We ran r2SCAN on monoclinic RbCuZrTe3 (space group P21/m) and found that its mass density is 5.32 g/cm^3, its energy above the lowest-energy combination of other phases is -29 meV/atom and its cohesive energy per atom is 3.82 eV per atom.

We ran r2SCAN on RhGeS (space group P2<sub>1</sub>/c) and found that its mass density is 6.97 g/cm^3, its energy above the lowest-energy combination of other phases is 35 meV/atom and its cohesive energy per atom is 4.65 eV per atom.